Task: estimate the r2SCAN+D3(BJ) result for BiSbSeTe2 in #8 (-1.6% uniaxial deformation along [100]).
Answer: length of lattice vector a 20.34 angstrom, lattice parameter b 4.266 angstrom, lattice parameter c 7.394 angstrom, volumetric mass density 6.945 g/cc, mean nearest-neighbour (NN) spacing 2.925 angstrom and smallest first-neighbour distance of selenium 2.715 angstrom